Task: estimate the DFT (r2SCAN) result for Ag2AlGaS4 (space group C2).
Answer: formation energy referenced to the I-42d phases of AgGaS2 and AgAlS2 1.336 meV/atom